Computed values

YIrSi (Pnma) | r2SCAN | lowest formation energy of an A_B + B_A antisite defect pair: 2.51 eV